Within r2SCAN, a neutral Ni-on-P antisite defect in Ni6SrP2 (#123) (36-atom cell, from the pure elements) is found to have a formation energy of 2.55 eV. A neutral Zr-on-Pb antisite in Zr5Pb3Se (P63/mcm) (36-atom cell, from the pure elements) was studied in PBEsol, where its formation energy equals 1.69 eV. A neutral Au vacancy in Mg3La3PdAu2 (P31m) (54-atom cell, from the pure elements) was studied in rSCAN (remark: doubtful: it includes the strain energy of another functional's geometry), where its formation energy equals 2.30 eV. A neutral vacancy on the In sublattice (site 2 of 3) in In6NPAs4 (#5) (36-atom cell, from the pure elements) was studied in BEEF-vdW (remark: doubtful: it includes the strain energy of another functional's geometry), where its formation energy equals 2.62 eV. A neutral Si-on-Mg antisite defect in CoRuMgSi (#216) (32-atom cell, from the pure elements) was studied in HSE06 (remark: doubtful: it includes the strain energy of another functional's geometry), where its formation energy equals -2.14 eV. A neutral Y-on-Pt antisite defect (5-fold site) in AgPt3Y2Ge4 (#115) (30-atom cell, from the pure elements) was studied in HSE06 (remark: doubtful: it includes the strain energy of another functional's geometry), where its formation energy equals 3.31 eV. A neutral vacancy on the W sublattice in PtIr9W2 (#123) (48-atom cell, from the pure elements) was studied in GAM (remark: doubtful: it includes the strain energy of another functional's geometry), where its formation energy equals 3.52 eV. Within HSE06+D3(BJ), a neutral vacancy on the Ti sublattice (10-fold site) in Ti3Te2 (#139) (45-atom cell, Ti-rich) (remark: doubtful: it includes the strain energy of another functional's geometry) is found to have a formation energy of 2.89 eV. A neutral Ta-on-Nb antisite in Ti5Ta2Nb (Fmm2) (32-atom cell, from the pure elements) was studied in PBEsol, where its formation energy equals 0.03 eV. A neutral vacancy on the Pd sublattice (8-fold site) in Pd4HfCa3 (#123) (32-atom cell, from the pure elements) was studied in LDA (remark: doubtful: it includes the strain energy of another functional's geometry), where its formation energy equals 1.08 eV. Neutral interstitial C in RuNb3 (#223) (32-atom cell, Ru-rich) was studied in r2SCAN, where its formation energy equals 0.99 eV. A neutral Zn-on-Hg antisite defect (site 1 of 3) in ordered Cd0.2Hg0.6Zn0.2Se (#44) (30-atom cell, from the pure elements) was studied in MS-B86bl (remark: doubtful: it includes the strain energy of another functional's geometry), where its formation energy equals -0.91 eV. A neutral Ga vacancy (site 2 of 4) in Sr3Ga8 (P-1) (44-atom cell, Ga-rich) was studied in r2SCAN, where its formation energy equals 1.98 eV. A neutral Se vacancy (next to 3 Li, 2 Mn and 1 Sc) in Li2ScMnSe4 (P2/m) (32-atom cell, from the pure elements) was studied in r2SCAN+rVV10 (remark: doubtful: it includes the strain energy of another functional's geometry), where its formation energy equals 1.27 eV. A neutral vacancy on the Zn sublattice (11-fold site) in Zn3Ca2Sr2 (#166) (28-atom cell, from the pure elements) was studied in GAM (remark: doubtful: it includes the strain energy of another functional's geometry), where its formation energy equals 0.49 eV. Within r2SCAN, a neutral vacancy on the Ag sublattice in BiAgSBr2 (#63) (30-atom cell, from the pure elements) (remark: doubtful: it includes the strain energy of another functional's geometry) is found to have a formation energy of 0.66 eV. A neutral Pd-on-Pt antisite in Mg2PtPd (Cmmm) (32-atom cell, from the pure elements) was studied in PET-OMat-S (machine-learned potential), where its formation energy equals 0.28 eV. A neutral native Si interstitial in ordered Sn0.25Ge0.125Si0.625 (#156) (64-atom cell, from the pure elements) was studied in PET-MAD-S 1.6 (machine-learned potential), where its formation energy equals 2.90 eV. A neutral native C interstitial in Zr4CO (#10) (24-atom cell, from the pure elements) was studied in r2SCAN-L (remark: doubtful: it includes the strain energy of another functional's geometry), where its formation energy equals -2.00 eV. Within LDA, a neutral Ti vacancy (next to 1 Sn and 11 Ti) in Ti8Sn (I4/mmm) (27-atom cell, Sn-rich) (remark: doubtful: it includes the strain energy of another functional's geometry) is found to have a formation energy of 2.58 eV. Within r2SCAN+rVV10, a neutral vacancy on the Fe sublattice in AlFeRuTa (#216) (32-atom cell, from the pure elements) is found to have a formation energy of 2.11 eV. Within PBEsol, a neutral Hf vacancy (site 1 of 2) in Hf6C5O (C2/m) (36-atom cell, from the pure elements) is found to have a formation energy of 7.04 eV. Within r2SCAN+SOC, a neutral Pt-on-Si antisite defect (next to 2 Mo, 4 Pt and 2 Si) in Pt2MoSi3 (#26) (24-atom cell, from the pure elements) (remark: doubtful: it includes the strain energy of another functional's geometry) is found to have a formation energy of 2.12 eV. Within r2SCAN, a neutral vacancy on the In sublattice (5-fold site) in In4Rb (#139) (25-atom cell, In-rich) is found to have a formation energy of 1.26 eV. A neutral Se-on-Te antisite in Mo2Se3Te (Pm) (24-atom cell, from the pure elements) was studied in LDA (remark: doubtful: it includes the strain energy of another functional's geometry), where its formation energy equals -0.27 eV. Within SCAN+rVV10, a neutral native K interstitial in LuKO2 (#194) (32-atom cell, from the pure elements) (remark: doubtful: it includes the strain energy of another functional's geometry) is found to have a formation energy of 6.18 eV. A neutral vacancy on the Nb sublattice (site 5 of 7) in ordered Ta0.0625Nb0.9375 (#65) (32-atom cell, Nb-rich) was studied in r2SCAN, where its formation energy equals 3.06 eV. A neutral Cu vacancy in Y2Rh3Cu (R-3m) (24-atom cell, from the pure elements) was studied in r2SCAN+rVV10, where its formation energy equals 2.04 eV. A neutral Ca vacancy in CaZnIn (Pnma) (24-atom cell, from the pure elements) was studied in r2SCAN, where its formation energy equals 2.40 eV. Within rVV10, a neutral vacancy on the In sublattice (site 4 of 7) in ordered In0.875Ga0.125Se0.75S0.25 (#1) (32-atom cell, from the pure elements) is found to have a formation energy of 2.17 eV. Within SevenNet-l3i5+D3(BJ) (machine-learned potential), a neutral Ga vacancy in GaAl3P2As2 (R3m) (32-atom cell, from the pure elements) is found to have a formation energy of 3.23 eV. A neutral vacancy on the Cu sublattice in Cu6YO8Cl (#225) (32-atom cell, from the pure elements) was studied in MACE-MPA-0 (machine-learned potential), where its formation energy equals 2.36 eV.